{"formula": "4H-SiC", "sg": "P63mc", "case": "Mg on Si's site next to vanadium (V, which isn't a vacancy) on Si's site, 4H polytype, charge -1, on the Si site with 4 C at 1.88 to 1.89 Å and the Si site with 4 C at 1.89 to 1.90 Å, atom: V with 4 C at 1.82 to 1.96 Å, part of the defect", "xc": "PBEsol ΔSCF on r2SCAN geometries", "remark": "such values missed their lab check, which had only other elements; less sure, as charge may have moved towards the hole", "V 2p core-level binding-energy shift relative to vanadium (V) on the Si site at charge +1 [eV]": -1.07}